DFT results

1. Si vacancy near the SiO2/Si(001) interface (model 3), Si side of interface 2, 3.3 Å in, site bound to 4 Si: HISS (remark: one site in one model; one charge is only metastable; the defect moves or rebonds away from this site; a nearby site is lower; the same calculation in HSE06 missed its lab check) (+2/+1) charge transition level above the Si VBM -0.26 eV